DFT results

Crystal & Symmetry & Case & Functional & Remark & Result \\
\hline
RuRhPtAl3 & Amm2 & (010) surface, 6.2 Å film & DFT (LDA) & - & electronic density of states near the Fermi level (within about 0.2 eV) 0.500 states/eV per atom \\
SnLa$_{2}$Se & - & (010) film, about 12 Å thick (on the ordered crystal's own axes), with Y for the outermost La & MGGAC & - & electronic density of states near the Fermi level (within about 0.2 eV) 0.445 states/eV per atom \\
nickel polonide (NiPo) & P6$_{3}$/mmc, hexagonal & (10$\bar{1}$0) face, 3.6 Å film & DFT-PBEsol & - & electronic density of states near the Fermi level (within about 0.2 eV) 0.807 states/eV per atom \\
Ni$_{4}$Pd & - & (110) film, about 8 Å thick ({210} on the underlying cubic axes), with Fe for the outermost Ni & DFT (r2SCAN) & - & electronic density of states near the Fermi level (within about 0.2 eV) 0.793 states/eV per atom; spin polarization P close to the Fermi level -62.29 %; maximum spin magnetic moment on a single atom 3.359 μ_B \\
Nb2Co2In & P4/mbm & (101) surface, 5.6 Å film & DFT (r2SCAN) & - & electronic density of states near the Fermi level (within about 0.2 eV) 0.783 states/eV per atom \\
Sc3GeS2 & - & (001) film, about 11 Å thick ({110} on the underlying cubic axes), with Ga for the outermost Sc & DFT-PBEsol & - & electronic density of states near the Fermi level (within about 0.2 eV) 0.352 states/eV per atom \\
Ba3Sr & C2/m & (100) surface, 9.2 Å film & DFT-PBEsol & - & electronic density of states near the Fermi level (within about 0.2 eV) 1.609 states/eV per atom \\
AuPtW(101) & P4/nmm, tetragonal & 8.1 Å film & vdW-DF3-opt2 & - & electronic density of states near the Fermi level (within about 0.2 eV) 0.637 states/eV per atom \\
InTi$_{4}$GeN$_{2}$(11$\bar{2}$0) & P$\bar{6}$m2, hexagonal & 4.5 Å film & r2SCAN+SOC & - & electronic density of states near the Fermi level (within about 0.2 eV) 0.669 states/eV per atom \\
Co3Cu & P4/mmm & (110) surface, 3.5 Å film & DFT-PBEsol & - & electronic density of states near the Fermi level (within about 0.2 eV) 1.081 states/eV per atom; spin polarization P close to the Fermi level -71.17 %; maximum spin magnetic moment on a single atom 1.804 μ_B \\
CaCu2As2 & P4/nmm & (100) surface, 6.2 Å film & DFT-PBEsol & - & electronic density of states near the Fermi level (within about 0.2 eV) 0.528 states/eV per atom \\
Ag$_{5}$Au(110) & P4/mmm, tetragonal & 8.1 Å film & r2SCAN+D3(BJ)+SOC & doubtful & electronic density of states near the Fermi level (within about 0.2 eV) 0.308 states/eV per atom \\
Pd8CuIn2 & C2/m & (100) surface, 13.3 Å film & DFT-PBEsol & - & electronic density of states near the Fermi level (within about 0.2 eV) 0.597 states/eV per atom \\
Ni$_{2}$MgH$_{3}$(110) & Cmce, orthorhombic & 4.0 Å film & r2SCAN+rVV10 & - & electronic density of states near the Fermi level (within about 0.2 eV) 0.303 states/eV per atom \\
Au6Ag5Ge & C2/m & (010) surface, 4.3 Å film & DFT-PBEsol & - & electronic density of states near the Fermi level (within about 0.2 eV) 0.428 states/eV per atom \\
Ni$_{2}$Pt$_{6}$Nb & - & (100) film, about 11 Å thick (on the ordered crystal's own axes), with Ir for the outermost Pt & hybrid DFT (HSE06) & - & electronic density of states near the Fermi level (within about 0.2 eV) 0.538 states/eV per atom \\